DFT results

Q: What does r2SCAN+rVV10 with HSE06 band edges give for P63/mmc BN(0001) on Cmce P(010)?
A: The VBM of BN relative to P is -2.30 eV and the CBM of BN relative to P is 2.82 eV.

Task: estimate the r2SCAN+rVV10 result for K2Pt(110) (Fm-3m) on top of KSmS2(0001) (R-3m).
Answer: interfacial work of separation 0.582 J m⁻², shortest interfacial contact distance 3.00 Å and interface dipole Δ 1.75 eV

Task: estimate the r2SCAN+rVV10 result for Pm-3n Mo3Ge(111) on P63/mmc Zr2N2S(0001).
Answer: shortest interfacial contact distance 2.01 Å and interface dipole Δ -0.272 eV

Task: estimate the r2SCAN+rVV10 result for Ar(111) (Fm-3m) on top of KLaS2(0001) (R-3m), lattice match 2.
Answer: interfacial work of separation 0.111 J m⁻², shortest interfacial contact distance 3.25 Å and interface dipole Δ 0.180 eV